First-principles data

- Ag2CuSn2 (space group I4/mmm): vdW-DF3-opt1 formation enthalpy 0.07 eV atom⁻¹